According to PBEsol ΔSCF on r2SCAN+rVV10 geometries, a surface Si atom (bonded to 3 O, and to C of the adsorbate; 1.2 Å below the adsorbate-free surface's top heavy atom) beside reacted C2H4 (inserted into a surface Si-O bond) on dried amorphous SiO2 surface with strained, exposed Si and a free OH density of 1.4 nm⁻² (0.69 nm⁻² coverage) (remark: its lab check passed, but had no case like this; one small patch, and a learned potential made the glass; the surface is metastable, as it has a lower form; other products may be lower) has a Si 2p3/2 core-level binding energy (CLBE, from the surface's pre-adsorption vacuum level, aligned to one measured peak) of 108.24 eV and a Si 2p3/2 relative binding energy (substrate line set to zero) of -0.33 eV. At the PBEsol ΔSCF on r2SCAN+rVV10 geometries level, a Si atom (in H2ISi; bonded to 2 H and I, and to Si of the surface) of the adsorbed product of the step Si-H* + SiH2I2 → Si-SiH2I* + HI on H/Si(100)-(2×1) (1 ML, one H per dimer atom) (0.85 nm⁻² coverage) (remark: its lab check passed, but had no case like this; the product may have lower forms) shows a Si 2p3/2 core-level binding energy (CLBE, from the surface's pre-adsorption vacuum level, aligned to one measured peak) of 105.34 eV and a Si 2p3/2 relative binding energy (substrate line set to zero) of 1.35 eV. At the r2SCAN ΔSCF on r2SCAN+rVV10 geometries level, a surface Si atom (bonded to 4 Ni and Si, and to S of the adsorbate; 0.1 Å above the adsorbate-free surface's top heavy atom) beside reacted H2S (split into SH (on Si) and H (on Si)) on clean NiSi(010) surface (indexed in Pnma with b as the shortest axis) (0.89 nm⁻² coverage) (remark: its lab check passed, but had no case like this; the thin slab distorts; the surface is metastable, as it has a lower form; other products may be lower) shows a Si 2p3/2 binding energy (referenced to the Fermi level, calibrated to one measured line) of 99.55 eV, a Si 2p3/2 relative binding energy (substrate line set to zero) of -0.02 eV, an initial-state contribution to the Si 2p3/2 core-level shift relative to the substrate peak of -0.09 eV and a final-state (screening) contribution to the Si 2p3/2 binding energy shift from the substrate line of 0.07 eV. According to PBEsol ΔSCF on r2SCAN+rVV10 geometries, a surface Si atom (bonded to F and 2 N, and to F of the adsorbate; 0.4 Å below the adsorbate-free surface's top heavy atom) beside reacted F2 (split into F (on N) and F (on Si)) on β-Si3N4(0001) with 6.0 F and 6.0 NH per nm² (0.67 nm⁻² coverage) (remark: its lab check passed, but had no case like this; other products may be lower) has a Si 2p3/2 core-level binding energy (CLBE, from the surface's pre-adsorption vacuum level, aligned to one measured peak) of 107.75 eV and a Si 2p3/2 relative binding energy (substrate line set to zero) of 1.12 eV.